Simulation summary

[HSE06 hybrid DFT] InZnMg [No. 189]: lowest optical phonon frequency at Γ (imaginary shown as negative) = 61.71 cm-1
[r2SCAN meta-GGA] ZnAlCu2Mg8 [No. 89], -1% [001] uniaxial strain: lowest optical phonon frequency at Γ (imaginary shown as negative) = 101.7 cm-1
[PET-OMAD-S+D3(BJ) (machine-learned potential)] Au3VTe4 [P-43m]: lowest optical phonon frequency at Γ (imaginary shown as negative) = 20.98 cm-1, average κL at 300 K = 0.664 W m⁻¹ K⁻¹, orientation-averaged phonon thermal conductivity at 300 K for isotopically pure material = 0.665 W m⁻¹ K⁻¹
[DFT-LDA] Li2TiI6 [R-3], on the lattice of Li2HfI6: lowest optical phonon frequency at Γ (imaginary shown as negative) = 46.24 cm-1
[DFT (PBEsol)] Ga3Cu2 [No. 164]: lowest optical phonon frequency at Γ (imaginary shown as negative) = 88.80 cm-1
[DFT (PBEsol)] B19 AuTi [No. 51]: lowest optical phonon frequency at Γ (imaginary shown as negative) = 76.60 cm-1
[MACE-MPA-0 (machine-learned potential)] SnCoAg2 [No. 194]: lowest optical phonon frequency at Γ (imaginary shown as negative) = 58.83 cm-1
[HSE06 hybrid DFT] MnCu2SiSe4 [No. 121], at the lattice parameters of Cu2CdSiSe4: lowest optical phonon frequency at Γ (imaginary shown as negative) = 60.04 cm-1
[PET-OMat-S (machine-learned potential)] GeSi2 [P3m1]: lowest optical phonon frequency at Γ (imaginary shown as negative) = 51.13 cm-1
[DFT-LDA] δ-Al3Pd2 [No. 164], P = 1.5 GPa: lowest optical phonon frequency at Γ (imaginary shown as negative) = 153.3 cm-1
[PET-OMat-S (machine-learned potential)] hafnium monosulfide [No. 109]: lowest optical phonon frequency at Γ (imaginary shown as negative) = 117.0 cm-1
[HSE06 hybrid DFT] ditantalum silicide [No. 140], (110) biaxial strain, ε∥ = +2.4%, ε⊥ = 0: lowest optical phonon frequency at Γ (imaginary shown as negative) = 85.93 cm-1